Simulation summary

ordered Hf0.5Ti0.5GeSi (110) surface in F222, film thickness 6.4 Å by PET-OMat-S (machine-learned potential) => surface energy per unit area 1.41 J m⁻²
AlBN2 (11-20) surface in P3m1, film thickness 8.6 Å by PBEsol+D3(BJ) (remark: doubtful: it includes the strain energy of another functional's geometry) => surface energy per unit area 1.45 J m⁻²
ZnNiSe2 (11-20) surface in R-3m, film thickness 3.6 Å by r2SCAN => surface energy per unit area 0.45 J m⁻²
Ni2Co3Si10 (100) surface in C2/m, film thickness 10.9 Å by PBEsol => surface energy per unit area 2.13 J m⁻²
L12 FeNi3 (111) surface in Pm-3m, film thickness 8.2 Å by PET-OMat-S (machine-learned potential) => surface energy per unit area 2.09 J m⁻²
BaNCSCl (010) surface in P21/m, film thickness 4.6 Å by optB86b-vdW (remark: doubtful: it includes the strain energy of another functional's geometry) => surface energy per unit area 0.35 J m⁻²
ordered In0.8Ga0.2Sb (11-20) surface in R3m, film thickness 4.6 Å by PBE+D3(BJ) (remark: doubtful: it includes the strain energy of another functional's geometry) => surface energy per unit area 0.45 J m⁻²
ordered Sn0.4Ge0.6S0.4Te0.6 (010) surface in Cm, film thickness 8.3 Å by PBEsol => surface energy per unit area 0.30 J m⁻²
ordered ZnS0.6Se0.2Te0.2 (010) surface in Imm2, film thickness 5.9 Å by PET-OMAD-S+D3(BJ) (machine-learned potential) => surface energy per unit area 0.71 J m⁻²
Ni2Ge3 in P-3m1, (10-10) surface, 10.5 Å film by PBE => surface energy per unit area 0.96 J m⁻²
sodium bismuth sulfide (11-20) surface in R-3m, film thickness 8.0 Å by PBEsol => surface energy per unit area 0.45 J m⁻²
ordered SnS0.5Te0.5 (010) surface in Cm, film thickness 8.5 Å by PBE (remark: doubtful: it includes the strain energy of another functional's geometry) => surface energy per unit area 0.14 J m⁻²
FeNiB2 in Pmc21, (010) surface, 7.8 Å film by LDA (remark: doubtful: it includes the strain energy of another functional's geometry) => surface energy per unit area 3.35 J m⁻²
CdI2-type nickel ditelluride (10-10) surface, film thickness 13.3 Å by PBE => surface energy per unit area 0.42 J m⁻²
CuPt-ordered Al0.5Ga0.5As (11-20) surface in R3m, film thickness 10.0 Å by PBE (remark: doubtful: it includes the strain energy of another functional's geometry) => surface energy per unit area 0.64 J m⁻²
α-titanium (0001) surface in P63/mmc, film thickness 4.6 Å by MEAM (force field) => surface energy per unit area 2.14 J m⁻² [measured: Ti (P63/mmc): mean surface energy = 1.7 J/m²]